DFT results

compound, symmetry, method, hole effective mass in the ab plane [m0], "m*h,∥c [m0]"
Pr4Si3S12, "R3c, No. 161", r2SCAN, 3.0, 2.3